| Formula | Space group | Method | K$_{0}$ [GPa] |
|---|---|---|---|
| Fe$_{6}$YSi$_{6}$ | P6/mmm | DFT-PBEsol | 202 |
| SnNb$_{4}$Se$_{8}$ | F$\bar{4}$3m | PET-OMAD-S (machine-learned potential) | 63 |
| BiPt$_{4}$Sb$_{3}$Se$_{4}$ | Cm | PET-MAD-S 1.6 (machine-learned potential) | 92 |
| Ir$_{2}$CaSiGe | P4/nmm | DFT-PBEsol | 160 |
| Tl4InI5 | Immm | PET-OMAD-S (machine-learned potential) | 16 |
| V2MoFe | Pmma | PET-OMat-S (machine-learned potential) | 204 |
| SnMn$_{3}$C | Cmcm | DFT-PBEsol | 162 |
| SnPb$_{4}$Se$_{5}$ | Immm | DFT-PBEsol | 54 |
| FeRuP$_{2}$ | Pmc2$_{1}$ | DFT (r2SCAN) | 210 |
| InGaPAs | P2221 | PET-OMAD-S (machine-learned potential) | 64 |
| BiPd$_{2}$Sr | Pna2$_{1}$ | PET-OMAD-S (machine-learned potential) | 74 |
| Y$_{2}$La$_{3}$ | R$\bar{3}$m | DFT-PBEsol | 33 |
| Fe$_{5}$As$_{4}$ | Imm2 | PET-OMat-S (machine-learned potential) | 129 |
| Co$_{2}$Sb$_{3}$ | R$\bar{3}$c | PET-OMat-S (machine-learned potential) | 96 |
| Al$_{5}$RhY | P4/mmm | DFT (LDA) | 106 |
| PdCa$_{3}$Ba | I4mm | PET-OMat-S (machine-learned potential) | 17 |